DFT results

formula & symmetry & theory & mean first-shell distance at the Zn site [Å] \\
\hline
SnZn2SeS2 & C2/m & r2SCAN meta-GGA & 2.494 \\
SnZn₃Si₂O₈ & #12 & HSE06 hybrid DFT & 2.161 \\
Al₃Zn₇ & #12 & r2SCAN meta-GGA & 2.841 \\
Zn₃Pb₃SeTe₅ & #8 & GGA-PBEsol & 2.843 \\